[PET-OMAD-S (machine-learned potential)] ScRuP [P-62m, hexagonal], under biaxial strain of +2% in the (0001) plane: ΔE vs. the undeformed cell = 11.60 meV per atom, mean in-plane stress σ∥ (positive = tensile) = 6.280 GPa